Crystal; Space group; System; Theory; Remark; Surface energy [J/m2]
AuCuPtTi(100); I-4m2, No. 119; 11.7 Å thick layer; DFT-HSE06; doubtful: it includes the strain energy of another functional's geometry; 1.91
BiHfMg(100); P4/nmm, No. 129; 10.8 Å thick layer; DFT (LDA); doubtful: it includes the strain energy of another functional's geometry; 1.25
Ca2Ir2Al3; C2/m; (100) surface, 9.4 Å film; DFT-HSE06; doubtful: it includes the strain energy of another functional's geometry; 1.37
Bi₂GaIn₆(001); C2/m, No. 12; 7.9 Å thick layer; DFT-HSE06; doubtful: it includes the strain energy of another functional's geometry; 0.29
Br₃CsPb(100); Cmcm, No. 63; 4.5 Å thick layer; DFT-PBEsol; -; 0.13
BiO₄Y(010); C2/c, No. 15; 16.6 Å thick layer; r²SCAN+D3(BJ); -; 1.62
Ag2SO3; P21/c; (001) surface, 4.7 Å film; DFT-PBEsol; -; 0.27
Mg2Ga2Al3; C2/m; (110) surface, 11.2 Å film; DFT-r2SCAN; -; 0.94
CoGa₂(010); Fddd, No. 70; 8.7 Å thick layer; MACE-MPA-0 (machine-learned potential); -; 1.35
BaCa₃Se₄(110); P4/mmm, No. 123; 15.3 Å thick layer; MACE-MPA-0 (machine-learned potential); -; 0.24
CrF₆Rb(11-20); R-3, No. 148; 7.5 Å thick layer; DFT-r2SCAN; doubtful: it includes the strain energy of another functional's geometry; 0.11
Al₄NbNi₂Ru₃(010); Amm2, No. 38; 4.2 Å thick layer; r²SCAN-L; doubtful: it includes the strain energy of another functional's geometry; 2.09